{"formula": "V2Mn3CoPb2", "sg": "R3m", "xc": "optB88-vdW", "remark": "doubtful: the average over energy may be far from the value at the Fermi level itself, and can even change the other way", "density of states within about 0.2 eV of the Fermi level [states/eV per atom]": 0.732}
{"formula": "BaAl2Zr2O8", "sg": "P-3", "xc": "HSEsol", "theoretical band gap [eV]": 5.71}
{"formula": "Cd6SSeTe4", "sg": "No. 8", "xc": "r2SCAN", "theoretical band gap [eV]": 1.22}
{"formula": "Hf2O3 (hafnium sesquioxide)", "sg": "No. 12", "xc": "HSE06", "density of states within about 0.2 eV of the Fermi level [states/eV per atom]": 0.261}
{"formula": "Co8Ni", "sg": "I4/mmm", "xc": "PBEsol", "lowest optical phonon at the zone centre (negative if imaginary) [cm⁻¹]": 179.2}
{"formula": "Pt3Ti2", "sg": "No. 63", "case": "lattice fixed to that of Ti2Ni3", "xc": "r2SCAN", "density of states within about 0.2 eV of the Fermi level [states/eV per atom]": 0.582}
{"formula": "SnMg3SeTe3", "sg": "No. 160", "xc": "MACE-MPA-0 (machine-learned potential)", "volume [Å³/atom]": 27.0}
{"formula": "Ni2PtIrSi5", "sg": "No. 44", "xc": "N12", "volume [Å³/atom]": 13.9}